Calculations on the (001) surface plane of lutetium manganese cobalt silicide LuMnCoSi₂ [P4/nmm] with GGA-PBEsol yield a surface energy γ of 2.03 J/m^2. Calculations on Ti3Cr3SnGeSi [P-6] with r2SCAN meta-GGA yield a shear modulus G of 80 GPa and an elastic modulus of 195 GPa. With r2SCAN meta-GGA, we obtain for SrGa₂GeN₄ [Cc] a theoretical direct band gap of 2.23 eV. Calculations on the indium nitride InN [P6₃/mmc] with r2SCAN meta-GGA yield a heat of formation of 0.01 eV/atom. As measured, InN (P63mc) has a formation enthalpy of -4.2 kcal/mol, or -0.0911 eV/atom (298 K). Calculations on NiWSiO6 [P312] with r²SCAN+U yield a density of 7.27 g/cm^3 and an E_compound − E_competing phases of 152 meV per atom. Calculations on CoTcO3 [R-3] (double counting: following, kelvin: 600) with r²SCAN+DMFT at 600 K, paramagnetic yield a band gap of the paramagnetic state from DMFT of 1.5 eV, a maximum persistent local moment μ_loc (one Cartesian component, paramagnetic DMFT) of 2.82 μ_B and a largest equal-time local moment along one axis in DMFT of 2.86 μ_B. With r2SCAN meta-GGA, we obtain for the potassium thallium bismuth fluoride KTlBiF₆ [Pmmm] an incompressibility of 65 GPa. With r2SCAN meta-GGA, we obtain for La2MnIrN4 [I4/mmm] a density of 8.76 g/cm^3, an E_compound − E_competing phases of 62 meV per atom, an E_coh per atom of 5.63 eV/atom and a total density of states (TDOS) at E_F of 0.34 per eV per atom.